Calculated properties

formula & symmetry & method & remark & specific surface energy [J/m^2] \\
\hline
Ag$_{2}$BiIF$_{4}$(113) slab & #123 & DFT-r2SCAN & perhaps lowered by a distortion & 0.32 \\